Within HSE, the (112̄0) surface plane of BaIrNiZn [R3m, #160] (4.3 Å thick film) (remark: doubtful: it includes the strain energy of another functional's geometry) is found to have a surface energy γ of 1.05 J/m².
Within rev-vdW-DF2, the (100) surface plane of Pb₄CdS₅ [Immm, #71] (6.1 Å thick film) (remark: doubtful: it includes the strain energy of another functional's geometry) is found to have a surface energy γ of 0.72 J/m².
The (100) surface of Fe5Ir [Cmmm] (6.1 Å film) was studied in HSE (remark: doubtful: it includes the strain energy of another functional's geometry), where its surface energy γ equals 2.30 J/m².
Within HSE, the (110) surface of TaPt [P4/nmm] (9.4 Å film) (remark: doubtful: it includes the strain energy of another functional's geometry) is found to have a surface energy γ of 2.28 J/m².
Within optB88-vdW, the (11-20) surface of ilmenite-type ZnSiO3 [R-3] (9.5 Å film) (remark: doubtful: it includes the strain energy of another functional's geometry) is found to have a surface energy γ of 1.63 J/m².
Within r²SCAN, the (001) surface of Cu2RhSe4 [P2/m] (11.4 Å film) is found to have a surface energy γ of 0.50 J/m².
Within GGA-PBEsol, the (001) surface plane of Ni₃Cu₄ [C2/m, #12] (15.6 Å thick film) is found to have a surface energy γ of 2.24 J/m².
The (101̄0) surface plane of CsInBr₃ [R3̄, #148] (7.0 Å thick film) was studied in r²SCAN, where its surface energy γ equals 0.15 J/m².
The (100) surface of ScTaCo2Bi2 [Pmn21] (8.6 Å film) was studied in r²SCAN, where its surface energy γ equals 1.54 J/m².
The (112̄0) surface plane of cobalt aluminide [P3m1, #156] (6.7 Å thick film) was studied in r²SCAN, where its surface energy γ equals 1.66 J/m².
The (110) surface plane of PuRu [Pm3̄m, #221] (7.0 Å thick film) was studied in r²SCAN (remark: doubtful: it includes the strain energy of another functional's geometry), where its surface energy γ equals 1.24 J/m².
Within GGA-PBEsol, the (100) surface plane of AgHg₂BSe₄ [I4̄, #82] (8.6 Å thick film) is found to have a surface energy γ of 0.34 J/m².
Within r²SCAN, the (10-10) surface of GdCuIn [P-62m] (19.2 Å film) is found to have a surface energy γ of 1.32 J/m².
The (100) surface plane of V₃Cu [Cmmm, #65] (9.2 Å thick film) was studied in HSE (remark: doubtful: it includes the strain energy of another functional's geometry), where its surface energy γ equals 2.52 J/m².
The (001) surface plane of rubidium pentafluoroantimonate [Cmcm, #63] (16.9 Å thick film) was studied in SevenNet-l3i5 (machine-learned potential), where its surface energy γ equals 0.25 J/m².
Within vdW-DF3-opt1, the (100) surface plane of Zn₂GaNO₂ [Cmc2₁, #36] (9.6 Å thick film) (remark: doubtful: it includes the strain energy of another functional's geometry) is found to have a surface energy γ of 1.01 J/m².